DFT results

Compound; Space group; System; Functional; Remark; Phonon MFP at 50% thermal conductivity accumulation [nm]
ZnInGaO₄; R3m; Hf substituting for In, ordered model, charge +1, no free-carrier scattering, 1e20 defects/cm³, 300 K, relaxation-time approximation; r²SCAN + T-matrix and Boltzmann transport; "this method missed its lab check on dopants that give free carriers; the defect's scattering is probably a little low; the real, disordered material conducts heat much less well"; 140